First-principles data

C10H12O3N2 (P1)
functional: r2SCAN+rVV10
effective electron mass at 21° to the a direction: 1.7 m0
effective mass of electrons at an angle of 10° to [1−10]: 2.6 m0
electron effective mass perpendicular to the ab plane: 35 m0